DFT results

* gas-phase reaction Rh(CO)3(NO) → Rh(CO)2(NO) + CO: a collision-limit estimate on r²SCAN-D4//PBE0-D3(BJ) (remark: not checked against measurements) maximum possible log10 k∞ at 200 °C, k∞ in s⁻¹ 5.9, maximum possible log10 k∞ at 300 °C, k∞ in s⁻¹ 8.1, maximum possible log10 k∞ at 400 °C, k∞ in s⁻¹ 9.6
* neutral Ge atom interacting with a neutral Mo atom in vacuum, projectile: Mo, target: Ge at rest, energy: lab frame, scattering: classical, potential: repulsive part, state: lowest found: scalar-relativistic r²SCAN (remark: not checked against measurements) stopping cross section due to elastic nuclear collisions at 232 eV 499 eV Å², stopping cross section due to elastic nuclear collisions at 696 eV 926 eV Å², stopping cross section due to elastic nuclear collisions at 2321 eV 1660 eV Å², stopping cross section due to elastic nuclear collisions at 6963 eV 2700 eV Å²